Calculated properties

compound, space group, system, method, remark, result
CaMo2Ge2C, P4/mmm, -, DFT-LDA, -, mean density of states in a window of roughly ±0.4 eV centred on EF 0.477 states/eV per atom
Ni8Sb (001), I4/mmm, t_film = 3.6 Å, r²SCAN+rVV10, -, mean density of states in a window of roughly ±0.2 eV centred on EF 1.150 states/eV per atom; spin polarisation of the electronic states near the Fermi level -84.92 %; maximum site-projected spin moment 0.763 μ_B
In2PSb (110), I-42d, t_film = 4.4 Å, r²SCAN+D3(BJ), -, surface energy 0.55 J/m²
BaCrS2, P4/nmm, -, SCAN+rVV10, -, maximum site-projected spin moment 3.527 μ_B
Ba2Sr2PBr5, Immm, -, r2SCAN meta-GGA, doubtful: the cell and its end members may not have kept one structure, formation energy referenced to the C2/m phases of Sr4PBr5 and Ba4PBr5 -13.76 meV per atom
SnNi2Se2S, C2/m, -, r2SCAN meta-GGA, -, bulk elastic modulus 64 GPa
Ta2NbWRu2 (100), Cmmm, t_film = 4.4 Å, r2SCAN meta-GGA, -, work function φ 4.40 eV
Mg4In5Ga, -, "(001) slab, about 14 Å thick, orientation given in the ordered crystal's axes, with aluminum in place of the outermost indium", HSE06 hybrid DFT, -, mean density of states in a window of roughly ±0.2 eV centred on EF 0.344 states/eV per atom
NbNi4Ag, F-43m, -, PET-OMat-S (machine-learned potential), -, bulk elastic modulus 188 GPa
Ti5In2Bi, I4/mmm, "Ag substituting for In, 1 in 8", r2SCAN meta-GGA, -, mean density of states in a window of roughly ±0.4 eV centred on EF 0.943 states/eV per atom
Na2TaVSe4 (11-20), P-6m2, t_film = 5.2 Å, GGA-PBEsol, -, surface energy 0.82 J/m²
MgAuInTe3, P1, -, MACE-MPA-0+D3(BJ) (machine-learned potential), -, atomic volume 32.9 Å3/atom